{"compound": "NaPdPS4", "space_group": "I4/mcm", "method": "r2SCAN", "εs": 8.1}
{"compound": "La4O4TeS", "space_group": "Cmmm", "method": "PBEsol", "εs": 40.7}
{"compound": "Cu2CdSiS4", "space_group": "Pmn2_1", "system": "-0.75% uniaxial strain along [010]", "method": "PBEsol", "remark": "doubtful", "εs": 10.2}
{"compound": "CsAt (cesium astatide)", "space_group": "Pm-3m", "method": "PBEsol", "εs": 8.0}